Crystal, Space group, Theory, Result
Ba2OTe, "P4/nmm, No. 129", r2SCAN + SOC, "σa/τ (undoped, 900 K) 3.8e-05 ×10¹⁸ per Ω m s; intrinsic electrical conductivity in the c direction divided by the relaxation time at 900 K 1.9e-05 ×10¹⁸ per Ω m s"
Ba2BiInS5, "Cmc21, No. 36", HSE06 + SOC, "σa/τ (undoped, 900 K) 5.7e-05 ×10¹⁸ per Ω m s; intrinsic σ/τ along b at 900 K 6.5e-06 ×10¹⁸ per Ω m s; intrinsic electrical conductivity in the c direction divided by the relaxation time at 900 K 1.6e-05 ×10¹⁸ per Ω m s"